First-principles data

formula; space group; system; functional; remark; result
TiTaInC; P-6m2, no. 187; -; DFT-PBEsol; without LO-TO splitting; ω_max(Γ) 664 cm⁻¹
HfTa2Pt2S10; C2/m, no. 12; (100)-plane biaxial strain: +1.5%, cell clamped out of plane; r²SCAN+D3(BJ); -; "⟨d_NN⟩ 2.421 Å; shortest bond length from Pt to its first coordination sphere 2.383 Å; distance from Pt to its farthest first-shell neighbor 2.421 Å"